Calculated properties

| Compound | System | Method | Remark | Shortest Ni-Si distance (adsorbate Ni, surface Si) [Å] | Nearest-neighbor distance from adsorbate Ni to surface Ni [Å] | Shortest N-Ni distance (adsorbate N, surface Ni) [Å] | Shortest N-Si distance (adsorbate N, surface Si) [Å] | Shortest H-Ni distance (adsorbate H, surface Ni) [Å] | max. C-C bond length (adsorbate) [Å] |
|---|---|---|---|---|---|---|---|---|---|
| Ni(iPr-amd)2 adsorbed on Ni/Si-terminated NiSi(111) precovered with 7.8 Ni per nm² | 1.54 nm² cell, iPr-amd: N,N'-diisopropylacetamidinate | rev-vdW-DF2 | the surface itself rearranges; close to its periodic image, so may depend on the cell's size | 2.27 | 2.41 | 1.96 | 1.85 | 1.82 | 1.54 |